* the reaction Cu(Me-amd)* → Cu(CH3NC(CH3)NCH2)* + H* on Al-terminated θ-CuAl2(001), Me-amd: N,N'-dimethylacetamidinate: optB88-vdW//rev-vdW-DF2 (remark: the same calculation in rev-vdW-DF2 missed its lab check; the surface itself rearranges) activation energy (Ea) relative to the adsorbed reactant state 0.64 eV, transition-state energy referenced to the vapour-phase reactant -3.85 eV
* fluorinated α-Al2O3 (0001) surface with an F coverage of 15.3 nm⁻², reaction Al* + F* + Hhfac(g) → Al(hfac)* + HF(g) at a top Al atom (originally bonded to 3 O and 3 F), 1.37 nm² cell: HSE06-D3(BJ)//r²SCAN+rVV10 (remark: not checked against measurements; a state may be metastable) ΔE of ligand uptake 1.60 eV
* one Cu atom on free-standing pristine monolayer 1H-WSe2, at 2% biaxial tension, at the transition state for passing through: r²SCAN+rVV10 d⊥ from the sheet mid-plane 0.00 Å, Cu Bader charge 0.09 e, μ_Cu (Hirshfeld) 0.12 Bohr magnetons, total magnetisation 1 Bohr magnetons, distance of closest approach between Cu and W atoms 2.31 Å, distance of closest approach between Cu and Se atoms 2.51 Å
* TaAs (tantalum monoarsenide) (I4_1md, #109), unsupported 1.76-nm-thick nanosheet with (001) faces, made, 12 atomic layers, unlike faces with the top one Ta-terminated: PBEsol on rescaled r²SCAN geometries (remark: this method missed its lab check on elements' work functions) average work function of the top and bottom surfaces 4.64 eV